| Crystal | Space group | Theory | Result |
|---|---|---|---|
| CaCl$_{6}$Pb$_{2}$ | Immm | r2SCAN, of the electrons alone | linear birefringence 0.003; refr. index 1.971 |
| YCl$_{3}$ (yttrium trichloride) | P6$_{3}$/m | HSE06 | calculated electronic band gap 5.4 eV |